DFT results

Q: What does WC give for a (110)-oriented surface of orthorhombic AlCuNi<sub>2</sub> (Pmmm) (film thickness 10.3 Å)?
A: The electron work function is 4.94 eV.

Q: What does HSEsol give for a (010)-oriented surface of monoclinic Au<sub>9</sub>Ti (C2/m) (film thickness 4.0 Å)?
A: The electron work function is 4.89 eV.

Task: estimate the SG4 result for a (100)-oriented surface of tetragonal InPd<sub>7</sub> (I4/mmm) (film thickness 3.9 Å).
Answer: electron work function 4.91 eV

Q: What does r²SCAN+SOC give for a (110)-oriented surface of full-Heusler Ru<sub>2</sub>SiTi (film thickness 14.7 Å)?
A: The electron work function is 4.34 eV.

Task: estimate the PBEsol result for a (101)-oriented surface of tetragonal BaGe<sub>2</sub>Rh<sub>2</sub> (I4/mmm) (film thickness 3.9 Å).
Answer: electron work function 4.34 eV

Q: What does HISS give for a (110)-oriented surface of orthorhombic CCr<sub>3</sub>N (Cmcm) (film thickness 7.9 Å)?
A: The electron work function is 3.62 eV.

Q: What does HISS+SOC give for a (100)-oriented surface of tetragonal Ga<sub>2</sub>InLaPt (P4/nmm) (film thickness 8.8 Å)?
A: The electron work function is 4.08 eV.

Q: What does PBEsol give for a (110)-oriented surface of cubic AlIrLiNb (F-43m) (film thickness 4.3 Å)?
A: The electron work function is 3.95 eV.